With r2SCAN+rVV10, we obtain for P42/nmc tetragonal HfO2, In on 6.25% of cation sites, compensating O vacancies on 1.56% of O sites (lattice-matched to the polar phase's (111) plane under +2% biaxial strain, own minimum-energy orientation, cation disorder from a single Hf30In2O63 SQS) (remark: the tetragonal cell is distorted, and is tetragonal only on average) an average bond distance of Hf to its bonded neighbors of 2.132 angstrom.